First-principles data

monoclinic SnO (P2_1/c)
functional: HSE06
calculated direct gap E_g^dir: 1.94 eV
measured: SnO (P4/nmm): smallest direct gap 2.27 eV

monoclinic Sr2CoRuO6 (C2/m)
functional: r²SCAN
highest magnetic moment on any atom: 2.83 μ_B
magnetization: 0.00 T

triclinic NiIrO3 (P-1)
functional: r²SCAN
density ρ: 9.61 g/cm³
energy relative to competing phases: 119 meV per atom
crystal binding energy relative to isolated atoms: 4.98 eV atom⁻¹

orthorhombic Zr8FeIr3 (C222)
functional: r²SCAN
highest magnetic moment on any atom: 1.74 μ_B
magnetization: 0.00 T
absolute spin polarisation at the Fermi level: 0.0 %
E(lowest non-FM order) − E(FM): -19 meV per magnetic atom

orthorhombic Cs2AuP (Cmcm)
functional: r²SCAN
ΔH_f: -0.58 eV atom⁻¹

triclinic NH4PBr4 (P-1)
functional: r²SCAN+D4
calculated direct gap E_g^dir: 3.47 eV

CrZnAl2 (I4/mmm), no spin
functional: r²SCAN
ΔH_f: -0.04 eV atom⁻¹

Sm2GeMoO8 (I-4m2)
functional: a learned potential, at 300 K with vibrations, on a structure that the potential relaxed and DFT didn't
vibrationally corrected equilibrium volume at room temperature (machine learning interatomic potential): 14.36 A^3/atom